GGA-PBEsol gives Ba2CuAu3P8 [C2] a volume of 21.6 A^3/atom.
MACE-MPA-0 (machine-learned potential) gives VHfNbC3 [P3m1] a formation energy of -0.61 eV/atom.
N12 predicts that B substituting for C in GeSiCSn [I212121] (1 in 8) (remark: doubtful: it includes the strain energy of another functional's geometry) has an energy of substitution of -0.40 eV.
GGA-PBEsol gives the (1 1 0) TiFe2Rh surface [F-43m] (6.2 Å film) (remark: doubtful) a DOS within ~0.2 eV of EF of 0.821 states/eV per atom, a spin polarisation of the electronic states near the Fermi level of -46.59 % and a largest atomic spin magnetic moment of 2.898 μB.
rigid-ion Morse (force field) gives Ca2ZnO3 [Immm] (remark: without LO-TO splitting) an ω_max(Γ) of 556 1/cm.
GGA-PBEsol gives the (10-11) surface of Ir2Ni3 [R-3m] (6.8 Å film) a surface energy γ of 2.82 J/m2.
GGA-PBEsol predicts that a neutral missing Y atom (v_{Y}) in Ba2YAuO6 [Fm-3m] (40-atom cell) has a calculated largest gap near EF of 1.470 eV and a calculated energy gap between occupied and unoccupied states of 0.000 eV.
HSE gives the (0001) Mg6Ir2Ag surface [P-3m1] (8.5 Å film) a calculated band gap of 0.00 eV.
DFT-LDA gives Co3RhCu4Al8 [Imm2] a calculated band gap of 0.00 eV.
HSE gives the (100) surface of Zr2Co2Au [P4/mbm] (3.4 Å film) a calculated band gap of 0.00 eV.
BEEF-vdW predicts that the (001) surface of RbNaCdO2 [C2/c] (4.8 Å film) has an electron affinity of 2.18 eV.
SOGGA predicts that the (11-20) Y2Cu6Al surface [P-3m1] (10.7 Å film) has an electron work function of 4.16 eV.